At the r2SCAN+rVV10 level, anatase TiO2 ((100) film at +2% biaxial strain, space group Imma) (remark: not checked against measurements) shows a strain energy with respect to the stress-free structure of 24.8 meV per formula unit and a mean biaxial stress (negative if compressive) of 5.5 GPa.

At the r2SCAN+rVV10 level, Ca-doped SrTiO₃ perovskite (4 Ca replacing Sr per 8 f.u.) (one quasi-random cell, (110) film at +2% biaxial strain, space group P1) (remark: not checked against measurements; the perovskite cell's tilts and polarity may come from its cation order; for one orientation of the dopants) shows a strain energy with respect to the stress-free structure of 57.7 meV per formula unit.

At the DFT-LDA level, hafnium-alloyed rutile TiO₂ containing 1 Hf in place of Ti per 8 formula units ((110) film at -2% biaxial strain, space group C2/m) (remark: not checked against measurements; for one orientation of the dopants) shows a strain energy with respect to the stress-free structure of 45.3 meV per formula unit and a mean biaxial stress (negative if compressive) of -12.8 GPa.

According to DFT (PBEsol), silicon-alloyed rutile TiO₂ containing 1 Si in place of Ti per 8 formula units ((110) film at +2% biaxial strain, space group P1) (remark: not checked against measurements; for one orientation of the dopants) has a strain energy with respect to the stress-free structure of 35.5 meV per formula unit and a mean biaxial stress (negative if compressive) of 7.9 GPa.

According to r2SCAN+rVV10, Ba-doped SrTiO₃ perovskite (4 Ba replacing Sr per 8 f.u.) (one quasi-random cell, (001) film at -2% biaxial strain, space group P42mc) (remark: not checked against measurements; for one orientation of the dopants) has a strain energy with respect to the stress-free structure of 31.1 meV per formula unit and a mean biaxial stress (negative if compressive) of -5.0 GPa.

According to r2SCAN+rVV10, germanium-alloyed rutile TiO₂ containing 1 Ge in place of Ti per 8 formula units ((110) film clamped to the lattice of SnO2, space group P1) (remark: not checked against measurements; for one orientation of the dopants) has a strain energy with respect to the stress-free structure of 322.7 meV per formula unit, a mean biaxial stress (negative if compressive) of 19.1 GPa, an in-plane strain ε_∥ applied via the basal lattice parameter (> 0 for tension) of 4.01 % and an in-plane epitaxial strain applied through c (positive for tension) of 8.70 %.

According to DFT-LDA, rutile TiO2 with 1 Sn for Ti in 8 formula units ((110) film clamped to the lattice of MoO2, space group Cm) (remark: not checked against measurements) has a strain energy with respect to the stress-free structure of 200.3 meV per formula unit, a mean biaxial stress (negative if compressive) of -11.0 GPa, an in-plane strain ε_∥ applied via the basal lattice parameter (> 0 for tension) of 5.17 % and an in-plane epitaxial strain applied through c (positive for tension) of -6.60 %.

According to DFT-LDA, perovskite-type LaLuO₃ ((001) film at 0% biaxial strain, space group Pnma) (remark: not checked against measurements) has a strain energy with respect to the stress-free structure of 0.0 meV per formula unit and a mean biaxial stress (negative if compressive) of 0.0 GPa.